DFT results

## BGaNP (C2/m), 2D slab, layer count 3
r²SCAN+D3(BJ) results
ionization energy: 5.5 eV

## CrSe₈V₃ (R3̄m)
PBEsol+DMFT results
largest lasting moment of a d shell in the paramagnet: 2.765 μB
largest instantaneous moment of a d shell: 3.112 μB

## AgLaO₈W₂ (I4̄)
DFT (r2SCAN) results
formation energy: -2.5 eV per atom

## Ti3Co4Ag (C2/m)
DFT (PBEsol) results
lattice constant a: 7.174 Å
lattice constant b: 4.149 Å
lattice constant c: 7.184 Å
density: 8.017 g/cm³
mean distance to the nearest neighbour: 2.439 Å
mean distance from Ti to its 8 nearest neighbours: 2.520 Å

## GaInSc₆ (P4/mmm), neutral vacancy on the scandium sublattice (VSc) (next to 4 In and 8 Sc), 32-atom simulation cell, with respect to the elemental phases
hybrid DFT (HSE06) results
remark: doubtful: it includes the strain energy of another functional's geometry
formation energy: 1.2 eV

## double perovskite O₆Sr₂TaY, (010) surface, 11.7 Å thin film
r²SCAN+D3(BJ)-ATM results
ionization energy: 5.8 eV

## YSc2N (R-3m), neutral Y vacancy, 36-atom cell, from the pure elements
DFT (PBEsol) results
formation energy: 1.0 eV

## B11 AgTi, (101) surface, 13.5 Å thin film
DFT-LDA results
work function: 4.4 eV

## Al₄BaO₈Sr (P3̄1m), neutral native strontium interstitial (Srᵢ), 42 atoms/cell
hybrid DFT (HSE06) results
largest shift of a host atom: 0.438 Å

## AlO₅Ti₂ (Cmcm)
r²SCAN+D3(BJ) results
density of states within about 0.4 eV of the Fermi level: 0.383 states/eV per atom

## LuPd₂Si (Pnma), (100) surface, 10.7 Å thin film
hybrid DFT (HSE06) results
remark: doubtful: it includes the strain energy of another functional's geometry
surface energy: 1.8 J/m²

## AuRh₃Y₂ (R3̄m)
DFT (PBEsol) results
density of states within about 0.4 eV of the Fermi level: 0.782 states/eV per atom

## geikielite (MgO₃Ti), sodium on the titanium site (NaTi), 1 out of 8
AM05 results
net spin moment of the cell: 3 μB
largest spin moment on one atom: 0.515 μB

## PdZn₂Zr₃ (P4/mmm), (101) surface, 12.5 Å thin film
DFT (r2SCAN) results
surface energy: 1.8 J/m²

## L12 TiPt3 (Pm-3m), Co substituting for Ti, 1 in 8
DFT (PBEsol) results
spin polarisation near the Fermi level: -23.70 %
net spin moment of the cell: 2.901 μB
largest spin moment on one atom: 2.100 μB

## Ru3Ir (P-6m2), (11-20) surface, 8.1 Å film
DFT (r2SCAN) results
mean distance to the nearest neighbour: 2.566 Å
distance between the film's outermost nuclei: 6.576 Å
shortest distance between two atoms: 2.531 Å